Calculated properties

Compound	System	Functional	Remark	IR intensity per cell with the field normal to the surface [km/mol]
α-cristobalite SiO2(101) with 4.9 single silanols per nm²	band of the rock of CH3 bonded to N (the 2nd highest in wavenumber of 3 such; 3 modes per cell) at the reacting site after the step Ge-O-H* + Hf(NMe2)4 → Ge-O-Hf(NMe2)3* + HNMe2 (earlier: GeCl4 binds at O-H and loses Cl as HCl, then H2O replaces the grafted group's Cl with OH, releasing HCl (three times)), 1.6 nm² cell	r2SCAN+rVV10	not checked against measurements; the product may have lower forms	10